Simulation summary

* Ag/1T-ZrS2 monolayer with one upper-face S monovacancy (one Ag atom, no substrate), where it lands from above: r²SCAN+rVV10 (remark: the spin state depends on the k-mesh) Hirshfeld spin moment of Ag 0.00 μ_B, net magnetic moment (spin) 1 μ_B
* Ag single atom on pristine 1T-phase PtS2 monolayer, free-standing, where it lands: r²SCAN+rVV10 (remark: the spin state depends on the k-mesh) Hirshfeld spin moment of Ag 0.14 μ_B, net magnetic moment (spin) 1 μ_B
* Ag on free-standing pristine 1L 1H-WSe2 under +6% biaxial strain (tensile), where it lands: r²SCAN+rVV10 (remark: the spin state depends on the k-mesh) Hirshfeld spin moment of Ag 0.00 μ_B, net magnetic moment (spin) 1 μ_B